LiSi2N3 (space group Cmc21), (110) facet | r2SCAN | semilocal electron affinity: -0.03 eV | semilocal ionisation energy: 5.73 eV
chalcopyrite CuGaTe2 (space group I-42d), (110) facet | r2SCAN+rVV10 | semilocal electron affinity: 3.99 eV | semilocal ionisation energy: 4.76 eV
SrIn2O4 (space group Pnma), (001) surface | r2SCAN | semilocal electron affinity: 3.37 eV | semilocal ionisation energy: 6.00 eV
orthorhombic MgGeN2, (010) facet | r2SCAN+rVV10 | semilocal electron affinity: 2.62 eV | semilocal ionisation energy: 5.96 eV
orthorhombic InS (space group Pnnm), (101) facet | r2SCAN+rVV10 | semilocal electron affinity: 4.06 eV | semilocal ionisation energy: 5.22 eV
monoclinic InVO4 (space group C2/m), (110) surface | r2SCAN | semilocal electron affinity: 3.61 eV | semilocal ionisation energy: 7.09 eV
BeGeN2 (space group Pna21), (010) facet | r2SCAN+rVV10 | semilocal electron affinity: 2.37 eV | semilocal ionisation energy: 6.44 eV
wurtzite BeSe (space group P63mc), (10-10) facet | r2SCAN+rVV10 | semilocal electron affinity: 2.47 eV | semilocal ionisation energy: 6.11 eV